Computed values

N4 Nb2 Ta1 Zr1 (space group P-6m2, No. 187), under uniaxial strain of +1.5% in the [0001] direction; r2SCAN; density of states within about 0.2 eV of the Fermi level 0.219 states/eV per atom; energy relative to the unstrained cell 4.334 meV/atom; uniaxial stress, positive in tension 8.570 GPa
Bi1 Fe1 Sn1 Sr1 (space group I4/mmm, No. 139), lattice fixed to that of SrFePbBi; r2SCAN; density of states within about 0.2 eV of the Fermi level 0.651 states/eV per atom; largest spin moment on one atom 2.823 μB
La2TiRuO6 (space group P4/mmm); PBEsol; density of states within about 0.2 eV of the Fermi level 0.275 states/eV per atom
C1 Cr1 N1 Ti1 (space group R3m, No. 160), ε$_{biax}$ = +1% in the (0001) plane; PBEsol (remark: not the ground state); density of states within about 0.2 eV of the Fermi level 0.703 states/eV per atom; mean Fermi velocity 2.591 10⁵ m/s; spin polarisation near the Fermi level 42.70 %; largest spin moment on one atom 1.793 μB; energy relative to the unstrained cell 2.102 meV/atom; mean in-plane stress, positive in tension 4.265 GPa
ordered Sn$_{0.375}$Ge$_{0.625}$ (space group Pmm2, No. 25); LDA; density of states within about 0.2 eV of the Fermi level 0.081 states/eV per atom
B1 indium phosphide; LDA; density of states within about 0.2 eV of the Fermi level 0.536 states/eV per atom; mean Fermi velocity 7.662 10⁵ m/s
bct indium; PBE+D3; density of states within about 0.2 eV of the Fermi level 0.438 states/eV per atom; mean Fermi velocity 15.04 10⁵ m/s
Ag3 Cu1 In4 (space group Pmm2, No. 25), ε$_{biax}$ = +1.5% in the (001) plane; LAK; density of states within about 0.2 eV of the Fermi level 0.324 states/eV per atom
B2 ruthenium aluminide (space group Pm-3m, No. 221), ε$_{biax}$ = +2% in the (111) plane; PBE; density of states within about 0.2 eV of the Fermi level 0.847 states/eV per atom; mean Fermi velocity 5.242 10⁵ m/s; energy relative to the unstrained cell 13.47 meV/atom; mean in-plane stress, positive in tension 7.768 GPa
C3 Nb2 Ta1 (space group Amm2, No. 38), lattice fixed to that of TaNb$_{2}$N$_{3}$; optB88-vdW; density of states within about 0.2 eV of the Fermi level 0.727 states/eV per atom
Co1 Mn1 Ni6 (space group P4/mmm, No. 123), under uniaxial strain of -3% in the [001] direction; PBE; density of states within about 0.2 eV of the Fermi level 1.181 states/eV per atom; spin polarisation near the Fermi level -66.52 %; largest spin moment on one atom 3.365 μB; energy relative to the unstrained cell 4.685 meV/atom; uniaxial stress, positive in tension -4.495 GPa
NbWTe4 (space group P-6m2), +1.2% uniaxial strain along [1-100]; rev-vdW-DF2; density of states within about 0.2 eV of the Fermi level 0.570 states/eV per atom; energy relative to the unstrained cell 1.012 meV/atom; uniaxial stress, positive in tension 1.182 GPa
Se4 Sn1 V1, two-dimensional (2D) nanosheet, ε$_{yy}$ = +1%, other strain components zero, y in-plane and ⊥ shortest lattice vector; PBEsol; density of states within about 0.2 eV of the Fermi level 0.469 states/eV per atom; energy relative to the unstrained cell 0.673 meV/atom; uniaxial stress, positive in tension 0.671 N/m
Al1 B1 Ti3 (space group Pm-3m, No. 221), under uniaxial strain of -2.4% in the [110] direction; PBE; density of states within about 0.2 eV of the Fermi level 0.608 states/eV per atom; energy relative to the unstrained cell 6.509 meV/atom; uniaxial stress, positive in tension -5.586 GPa
C2 Ge2 Si3 Zr1 (space group R3m, No. 160), 8 GPa; PBE; density of states within about 0.2 eV of the Fermi level 0.345 states/eV per atom
Ir1 Pt1 (space group P4/mmm, No. 123); AM05; density of states within about 0.2 eV of the Fermi level 1.371 states/eV per atom; mean Fermi velocity 4.576 10⁵ m/s